DFT results

Q: What does DFT (PBE) give for CuSbF4 (Cmmm, no. 65) (at 12 GPa) (remark: doubtful)?
A: The N(E) within ~0.2 eV of EF is 0.456 states/eV per atom.

Q: What does DFT (PBE) give for KNaSi7 (P3m1)?
A: The N(E) within ~0.2 eV of EF is 0.218 states/eV per atom.

Q: What does LAK give for MoAsBr (P-6m2)?
A: The N(E) within ~0.2 eV of EF is 0.807 states/eV per atom.

Task: estimate the DFT (PBE) result for PtPd2NiGe4 (Pm) (+0.5% biaxial strain in the (001) plane).
Answer: N(E) within ~0.2 eV of EF 0.315 states/eV per atom, strain energy per atom 0.425 meV atom⁻¹ and mean in-plane stress (negative in compression) 0.856 GPa

Task: estimate the DFT (PBEsol) result for YH3 (Fm-3m) (-2.4% biaxial strain in the (001) plane).
Answer: N(E) within ~0.2 eV of EF 0.073 states/eV per atom, strain energy per atom 0.731 meV atom⁻¹ and mean in-plane stress (negative in compression) -0.962 GPa

Q: What does DFT (PBEsol) give for Ga2InN2Sb (P3m1, no. 156)?
A: The N(E) within ~0.2 eV of EF is 0.213 states/eV per atom.

Q: What does WC give for Sn (Fm-3m)?
A: The N(E) within ~0.2 eV of EF is 0.533 states/eV per atom, the Fermi velocity averaged over the Fermi surface is 14.77 10⁵ m/s and the energy relative to the P63/mmc phase is -13.17 meV atom⁻¹.

As measured, FeO (Fm-3m) has a shear modulus of 46.8 GPa (cubic, single crystal, isotropic average from single-crystal constants, nonstoichiometric wüstite, zero-pressure value of linear fit, GHz ultrasonic interferometry) and a C11 of 217 GPa (wüstite, single crystal).
Q: What does DFT (PBEsol) give for wüstite (FeO)?
A: The N(E) within ~0.2 eV of EF is 0.643 states/eV per atom, the Fermi velocity averaged over the Fermi surface is 3.033 10⁵ m/s, the spin polarization near EF is -93.03 %, the Voigt–Reuss–Hill shear modulus is 47.85 GPa, the modulus of elasticity (Hill average) is 133.4 GPa and the elastic stiffness c11 is 316.0 GPa.

Q: What does DFT (PBE) give for Nb2CN (P4/mmm, no. 123) (+2.25% shear deformation between [110] and [001]) (remark: doubtful: the differences between the cells may be largely numerical noise or rounding)?
A: The N(E) within ~0.2 eV of EF is 0.435 states/eV per atom.

Task: estimate the revTPSS result for Fe2RuBiO6 (R3, no. 146) (remark: doubtful: the run may have ended in a false, metastable or unconverged electronic or spin state).
Answer: N(E) within ~0.2 eV of EF 0.483 states/eV per atom, spin polarization near EF -26.44 % and maximum atom-resolved spin moment 3.653 μ_B

Task: estimate the DFT (PBEsol) result for InAu2Ag (F-43m, no. 216).
Answer: N(E) within ~0.2 eV of EF 0.269 states/eV per atom and Fermi velocity averaged over the Fermi surface 13.28 10⁵ m/s

Q: What does DFT (PBE) give for FeIrNi2 (Pmm2) (+0.5% uniaxial strain along [010])?
A: The N(E) within ~0.2 eV of EF is 1.188 states/eV per atom, the spin polarization near EF is -2.46 %, the maximum atom-resolved spin moment is 2.861 μ_B, the strain energy per atom is 0.189 meV atom⁻¹ and the axial stress under uniaxial loading (tensile positive) is 0.939 GPa.

Q: What does DFT (r2SCAN) give for CoIrRuW (Pmmm, no. 47) (ε = +1.5% along [100], all other strain components zero)?
A: The N(E) within ~0.2 eV of EF is 0.497 states/eV per atom and the Fermi velocity averaged over the Fermi surface is 4.891 10⁵ m/s.

Q: What does WC give for Al3NiPt (P3m1, no. 156) (at 4 GPa)?
A: The N(E) within ~0.2 eV of EF is 0.206 states/eV per atom.

Task: estimate the DFT (PBEsol) result for double perovskite OsCaBa2O6 (+2.25% (111) biaxial strain, out-of-plane dimension fixed).
Answer: N(E) within ~0.2 eV of EF 0.504 states/eV per atom, spin polarization near EF 72.26 %, maximum atom-resolved spin moment 1.182 μ_B, strain energy per atom 11.21 meV atom⁻¹ and mean in-plane stress (negative in compression) 5.542 GPa

Q: What does DFT (r2SCAN) give for W3Al (Pm-3n)?
A: The N(E) within ~0.2 eV of EF is 0.392 states/eV per atom, the Voigt–Reuss–Hill shear modulus is 155.4 GPa, the modulus of elasticity (Hill average) is 390.6 GPa, the elastic stiffness c11 is 541.0 GPa, the elastic stiffness c12 is 131.2 GPa and the elastic stiffness c44 is 129.0 GPa.